Co native oxide surface model: wurtzite CoO(0001), 5.7 OH/nm², all bridging, reaction O-H* + Mo(NMe2)4 → O-Mo(NMe2)3* + HNMe2 (Mo(NMe2)4 = tetrakis(dimethylamido)molybdenum), 1.40 nm² cell by rev-vdW-DF2//r2SCAN+rVV10 (remark: r2SCAN+rVV10 missed its lab check on barriers; a spin crossing wasn't calculated; this method nearly closes the oxide's gap) => transition-state energy (relative to the separated reactants) -1.05 eV
O-bound tris(dimethylamido)molybdenum fragment from the reaction of Mo(NMe2)4 with surface O-H (byproduct HNMe2) on amorphous SiO2 having 4.1 OH per nm², reaction Mo(NMe2)3* + H2 → MoH(NMe2)2* + HNMe2, 1.45 nm² cell by ωB97M-V//r2SCAN+rVV10 (remark: not checked against measurements; a structure isn't fully relaxed; one patch of a glass that a learned potential made; the slab has a lower form) => transition-state energy (relative to the separated reactants) 0.92 eV, reaction energy (from the separated reactants to the separated products) 0.74 eV, desorption energy of the gaseous product 0.80 eV
a-Si3N4 surface bearing 4.3 NH2 groups and 4.3 NH groups per nm², reaction RuO4 → RuO4* (in which the surface's Si-N bond parts) at a full inhibitor layer of 2,2,6,6-tetramethyl-3,5-heptanedione (enol) (bound by Hthd + NH2* → C11H19O2* + NH3; 1.7 per nm²), 1.16 nm² cell by r2SCAN+rVV10 (remark: not checked against measurements; a structure isn't fully relaxed; from a constrained structure, not a true saddle; its edge-sharing tetrahedra may be unusually reactive; its electronic state is in doubt; one patch of a glass that a learned potential made; other bonds change too; the slab has a lower form) => transition-state energy (relative to the separated reactants) 2.95 eV, activation barrier (from the adsorbed state) 3.50 eV, shift of the transition-state energy by the inhibitor (inhibited less uninhibited surface, each at its best site) 2.55 eV
bare Ru(0001), reaction [C2H5S]* + Ru(EtCp)2 → EtCp* + [C2H5S]Ru(EtCp) (Ru(EtCp)2 = bis(ethylcyclopentadienyl)ruthenium) at a full inhibitor layer of ethanethiol (bound by EtSH → C2H5S* + ½ H2; 6.3 per nm²), 1.57 nm² cell by optB88-vdW//r2SCAN+rVV10 (remark: not checked against measurements; a structure isn't fully relaxed; an inhibitor lifts off the surface, over an unknown barrier; from a constrained structure, not a true saddle) => transition-state energy (relative to the separated reactants) 4.74 eV, activation barrier (from the adsorbed state) 5.61 eV